rhombohedral Zr2Mo2CrC5 in No. 160 | BEEF-vdW | magnetic moment: 0.19 μB/atom
tetragonal TiTe3 in No. 123, +2% biaxial strain in the (110) plane | BLYP | magnetic moment: 0.46 μB/atom
Cu2Sb-type MnAlGe, +1% uniaxial strain along [100], other dimensions held | DFT-r2SCAN | magnetic moment: 0.80 μB/atom [experiment: unstrained MnAlGe (Cu2Sb type, P4/nmm): saturation moment per atom 0.567 μB]
LiFeSn2O6 in R3, spins up-up-down | DFT-PBEsol | magnetic moment: 0.17 μB/atom
NpSO5, freestanding sheet, +3.6% biaxial strain in its plane | HISS | magnetic moment: 0.14 μB/atom
Sc4RhCo2Hg in R-3m, -1.2% biaxial strain in the (0001) plane | DFT-r2SCAN | magnetic moment: 0.25 μB/atom
tetragonal FeNi5 in No. 123 | DFT-r2SCAN | magnetic moment: 1.07 μB/atom
trigonal Nb2VSnSe8 in No. 156 | rev-vdW-DF2 | magnetic moment: 0.09 μB/atom
tetragonal FeCoPd6 in No. 123, at 10 GPa | MS-PBEl | magnetic moment: 0.91 μB/atom
MnCoAl2 in P4/mmm | HLE17 | magnetic moment: 0.89 μB/atom
Co6PdFe in Pmm2 | DFT-PBEsol | magnetic moment: 1.58 μB/atom
tetragonal NpSe2 in No. 129 | r2SCAN+SOC | magnetic moment: 1.24 μB/atom
cubic CrAu3 in No. 221, -1% biaxial strain in the (001) plane | TM | magnetic moment: 1.12 μB/atom
tetragonal WCrSe6 in No. 129 | LAK | magnetic moment: 0.07 μB/atom
cubic CoCuAl4O8 in No. 216 | DFT-PBEsol | magnetic moment: 0.29 μB/atom
tetragonal CoPtAgAl3 in No. 139, on the lattice of CoNiAgAl3 | DFT-r2SCAN | magnetic moment: 0.19 μB/atom